reactant complex of the gas-phase silylation Ru(CH2CHCH2)2(cod) + Si2H6 → Ru(CH2CHCH2)(SiH3)(cod) + SiH3CH2CHCH2, singlet; cod: 1,5-cyclooctadiene by ωB97M-V//ωB97X-D3(BJ) (remark: not checked against measurements) => ΔH_298 with respect to the isolated reactants 35.8 kJ mol⁻¹